Formula & Symmetry & Case & Theory & Ionization energy [eV] \\
\hline
CaScS2F & P4/nmm & (111) surface, ending in Ca over S, from the bulk band edges & HSE06 & 5.7 \\
defect chalcopyrite ZnIn$_2$Te$_4$ (001) & - & outermost layer half a plane of In, subsurface 2 Te, from the bulk band edges & HSE06 & 5.2 \\
GaSbS3 & Pnma & (001) surface, ending in S over Sb, from the bulk band edges & HSE06 & 6.1 \\
LaMgCuP2 & P3m1 & (11-20) surface, ending in LaMgCuP2 over LaMgCuP2, from the bulk band edges & r2SCAN & 3.8 \\